Calculated properties

crystal & space group & theory & result \\
\hline
BaSrMgAl & F-43m & r2SCAN meta-GGA & reflectance at 450 nm 61 %; reflectance at 550 nm 65 %; reflectance at 633 nm 59 %; reflectance at 650 nm 57 % \\
β-GeTa$_{3}$ & - & r2SCAN meta-GGA & compression modulus 213 GPa \\